DFT results

Cu2 Ga1 Pd1 Sc4(101̄0) surface [No. 166] (thickness t = 5.3 Å) was studied in HISS (remark: doubtful: it includes the strain energy of another functional's geometry), where its specific surface energy equals 1.56 J/m^2.

Within HSE06, Ag3 Al2 Au8 [No. 65] (remark: doubtful: it includes the strain energy of another functional's geometry) is found to have a formation energy from the elements of -0.12 eV/atom.

A (110) film of Al4 Co5 Fe1 (ca. 8 Å thick, outermost aluminum exchanged for tin) was studied in r2SCAN, where its WF equals 4.38 eV.

Substitutional Cu on the Ni site in Ni1 Zr3 [No. 63] (1 of 6 replaced) was studied in BEEF-vdW, where its density of states within about 0.4 eV of the Fermi energy equals 1.123 states/eV per atom.

The (11-20) surface of Cu2SnP2 [P-3m1] (7.6 Å film) was studied in SevenNet-0 (machine-learned potential), where its specific surface energy equals 0.57 J/m^2.

Within PBEsol, hexagonal PdTe(101̄0) surface (thickness t = 3.6 Å) is found to have a specific surface energy of 0.48 J/m^2.

Mn1 O8 Pt3 [No. 166] was studied in rVV10 (remark: not the ground state), where its average volume per atom equals 12.0 A^3/atom.

Within r2SCAN+D3(BJ), a sheet of ordered SnS₀.₅Se₁.₅ [No. 8] (2L) is found to have a cleavage energy of 0.30 J/m^2.

Al1 Pd5 Pt2 [No. 55] was studied in HISS, where its density of states within about 0.4 eV of the Fermi energy equals 0.624 states/eV per atom.

Within optB86b-vdW, H1 I2 Sc1 [No. 160] is found to have a directional harmonic mean hole mass ⟨1/mh*⟩⁻¹ of 1.206 m₀.

Within r2SCAN, Co2Ni2IrAl5 [C2/m] is found to have an avg. distance from Ni to its 8 NNs of 2.484 Å and an avg. distance from Ir to its 8 NNs of 2.525 Å.

Within LDA, substitutional Ge on the As site in As1 O1 Sc2 [No. 166] (1 of 7 replaced) is found to have a density of states within about 0.4 eV of the Fermi energy of 0.402 states/eV per atom.

Within HSE06, substitutional Nb on the Hf site (site 1 of 2) in Hf2 O8 Ti1 W1 [No. 6] (1 of 4 replaced) is found to have a density of states within about 0.4 eV of the Fermi energy of 0.012 states/eV per atom and a largest local magnetic moment (spin contribution) of 1.035 μ_B.

Ca2 O6 Pd1 Pt1 [No. 149] was studied in LDA, where its mixing enthalpy with respect to P6322 CaPdO₃ and P6322 CaPtO₃ equals -3.766 meV per atom.

Within r2SCAN+rVV10, substitutional Pt on the Ni site in Ca1 Ni4 Sn2 [No. 140] (1 of 16 replaced) is found to have a density of states within about 0.4 eV of the Fermi energy of 0.630 states/eV per atom.

Within r2SCAN0, Au2 K4 P1 Sb1 [No. 38] is found to have a calculated band gap of 2.30 eV.

Within HSE06, Lu4 O1 S3 Te3 [No. 5] is found to have a calculated band gap of 1.72 eV.

Within r2SCAN+SOC, Ga6PAs5 [C2] is found to have an average electron effective mass of 0.06 m₀.

ordered AgCl₀.₅Br₀.₅(110) surface [No. 122] (thickness t = 10.6 Å) was studied in HSEsol, where its E_vac − E_CBM equals 4.53 eV.

A neutral Ge-on-Si antisite defect (next to 4 Sn) in Ge5 Si5 Sn2 [No. 115] (supercell of 48 atoms) was studied in r2SCAN, where its calculated maximum gap around the Fermi energy equals 0.407 eV and its calculated electronic gap between occupied and empty levels equals 0.407 eV.

Within HSE06, a neutral Y vacancy (next to 2 As, 1 Sb and 3 Se) in As1 Sb1 Se2 Y4 [No. 10] (32-atom supercell, referenced to the pure elements) (remark: doubtful: it includes the strain energy of another functional's geometry) is found to have a formation enthalpy of 2.29 eV.

Ge4 S1 Se4 Sn1(112̄0) surface [No. 160] (thickness t = 5.9 Å) was studied in HSE06, where its calculated lowest direct band-gap energy E_dir equals 1.393 eV.

Within BLYP, the (100) surface of Co3Si [Cmcm] (9.3 Å film) (remark: doubtful: it includes the strain energy of another functional's geometry) is found to have a specific surface energy of 2.17 J/m^2.

The (110) surface of Fe5Pt4Pd [P4/mmm] (7.6 Å film) was studied in HSE06 (remark: doubtful: the cells may be in different spin or electronic states, so their differences needn't come from the stated change), where its density of states within about 0.2 eV of the Fermi energy equals 0.298 states/eV per atom, its spin polarization near EF equals -30.36 % and its largest local magnetic moment (spin contribution) equals 3.545 μ_B.